First-principles data

Zn2SeS in P-4m2 | GW (G0W0 from PBE) | calculated electronic band gap 2.65 eV